At the r²SCAN+D4 level, the (010) surface of Sr2LuBiO6 (space group P21/c) (8.9 Å film) shows a CBM depth below vacuum of 4.64 eV.
According to vdW-DF2, a slab cut parallel to the (110) plane of ordered Hg<sub>0.5</sub>Zn<sub>0.5</sub>S (roughly 8 angstroms thick, using the ordered phase's crystallographic axes, outermost sulfur atoms replaced by tellurium) has a CBM depth below vacuum of 4.32 eV.
According to DFT (r2SCAN), the (010) surface of Li2NbO3 (space group C2/m) (4.4 Å film) has a CBM depth below vacuum of 2.25 eV.
According to HSE06+D3, a two-dimensional crystal of Br2 F1 Y1 (space group Immm) (thickness of 4 layers) has a CBM depth below vacuum of 3.36 eV.
At the hybrid DFT (HSE06) level, the (11-20) facet of C1 Cd1 N2 (space group R-3m) (5.3 Å thick film) shows a CBM depth below vacuum of 2.29 eV.
At the hybrid DFT (HSE06) level, the (010) surface of Ba2Bi2O2Te3 (space group C2/m) (8.7 Å film) shows a CBM depth below vacuum of 2.91 eV.
According to HISS, the (100) facet of Au2 Se4 Si1 Sr1 (space group I222) (9.8 Å thick film) has a CBM depth below vacuum of 3.23 eV.
At the HSE12 level, a two-dimensional crystal of Ag1 B1 Se2 shows a CBM depth below vacuum of 3.78 eV.